Simulation summary

Within GGA-PBEsol, V_W× in WMoO6 (space group No. 103) (32-atom cell, from the pure elements) is found to have a formation energy of 18.68 eV.
The (11-20) surface of GaAlAsSb (space group P3m1) (8.3 Å film) was studied in GGA-PBE, where its calculated smallest direct gap equals 1.395 eV.
The (110) surface of Fe3Sn (space group No. 225) (4.2 Å film) was studied in GGA-PBEsol, where its density of states within about 0.2 eV of the Fermi level equals 0.912 states/eV per atom, its spin polarisation near the Fermi level equals -28.72 % and its largest spin moment on one atom equals 2.427 μB.
The (001) surface of alpha-manganese(II) sulfide (20.4 Å film) was studied in GGA-PBE (remark: not the ground state), where its magnetic moment equals 2.29 μB/atom.
Within GGA-PBEsol, MgIn (space group Amm2) is found to have a density of states within about 0.4 eV of the Fermi level of 0.436 states/eV per atom.
Within DFT-LDA, Sn_Al (site 3 of 4) in Al4TeSeS2 (space group No. 156) (1 in 16) (remark: doubtful: it includes the strain energy of another functional's geometry) is found to have a substitution energy of 1.07 eV.
Within DFT-LDA, a 2D sheet of WSSe (space group No. 160) (5 layers) (remark: doubtful) is found to have a work function of 3.54 eV.
The (110) surface of BeCo (space group No. 221) (9.2 Å film) was studied in GGA-PBEsol, where its calculated band gap equals 0.00 eV.
HfZrV2S8 (space group No. 1) was studied in PBEsol+U, where its largest spin moment on one atom equals 1.570 μB.
Within GGA-PBEsol, In_Pb (next to 6 S) in Pb3S2Se (space group No. 164) (1 in 12) is found to have a lattice constant a of 4.201 Å, a lattice constant c of 10.30 Å, a mean distance from the doped site to its 6 nearest neighbours of 2.841 Å and a change in volume per atom of -1.357 %.
Within PET-OMAD-S (machine-learned potential), Hf3ZrCN3 (space group R3m) is found to have a bulk modulus of 250 GPa.
Within r2SCAN meta-GGA, V_Sb× (next to 1 Ga and 3 In) in In2GaSb3 (space group No. 156) (24-atom cell) is found to have a mean outward shift of the defect site's first shell of neighbours of -0.216 Å and a largest shift of a host atom of 0.418 Å.